HSE predicts that Si2GeSn (R-3m) has a density of states within about 0.4 eV of the Fermi level of 0.020 states/eV per atom.
HSE gives the point defect W_Ti in ε-NTi2 (P42/mnm, no. 136) (1/16 substitution) a density of states within about 0.4 eV of the Fermi level of 0.342 states/eV per atom.
r²SCAN+rVV10 predicts that the (10-10) surface of Al2Ti (P63/mmc, no. 194) (d_slab = 8.8 Å) has a density of states within about 0.2 eV of the Fermi level of 0.621 states/eV per atom.
r²SCAN gives the (11-20) surface of AsC2Hf4S (P-6m2, no. 187) (d_slab = 8.4 Å) a calculated band gap of 0.00 eV.